PBEsol run on scheelite-type zirconium germanate finished: one-third of the trace of the high-frequency dielectric tensor = 4.943
PBEsol run on HfO8Si2Th (space group I-4m2) finished: one-third of the trace of the high-frequency dielectric tensor = 3.887, directionally averaged long-wavelength refractive index = 1.972, birefringence (n_e − n_o) = 0.060